DFT results

Within r2SCAN+rVV10, a vacuum-separated ZrO2 (001) slab containing 6 cation planes and constructed from the tetragonal structure (space group P42/nmc) (orientation given for a 3.6 × 3.6 × 5.2 Å bulk cell, excess oxygen bound as peroxide, 2 O per 26 Å² cell on each surface) (remark: the same calculation in HSE06 missed its lab check; the k-mesh can miss a band edge) is found to have an ionisation energy (from the bulk band edge, mean of both faces) of 8.34 eV. a free-standing (010) film of 3 cation layers cut from monoclinic (P21/c) Hf0.5Zr0.5O2 (Hf and Zr in alternate planes, bare) was studied in one-shot HSE06 on r2SCAN+rVV10 orbitals and geometries (remark: not checked against measurements; it may have no barrier to the lower form; only metastable; the k-mesh can miss a band edge), where its ionisation energy (face with the higher vacuum level) equals 8.41 eV, its ionisation energy (face with the lower vacuum level) equals 8.05 eV, its electron affinity (face with the higher vacuum level) equals 3.14 eV, its electron affinity (face with the lower vacuum level) equals 2.78 eV and its computed band gap (counting any surface states) equals 5.3 eV. a free-standing (-111) film of 10 cation layers cut from monoclinic (P21/c) HfO2 (bare) was studied in one-shot HSE06 on r2SCAN+rVV10 orbitals and geometries (remark: this method missed its lab check; the k-mesh can miss a band edge), where its ionisation energy (from the bulk band edge, mean of both faces) equals 8.03 eV.